* dissociation of Mo(NH)(CO)* into Mo(CO)* and NH* on Mo/N-terminated β-Mo2N(001): rev-vdW-DF2 Mo-N distance in the transition state (breaking bond) 3.12 Å, magnitude of the transition state's imaginary frequency (rigid slab) 261 cm-1, net Bader charge on the adsorbate in the transition state -1.17 e, zero-point correction to the forward barrier -0.06 eV
* O vacancy plus added NH near the interface between amorphous Al2O3 and the amorphous InGa3Zn2O8 beneath it, depth in a-InGa3Zn2O8 = 0.3 Å, relative to interface 1: HSE06 hybrid DFT (remark: one site in one model) net spin moment (charge state 0) 0.00 μB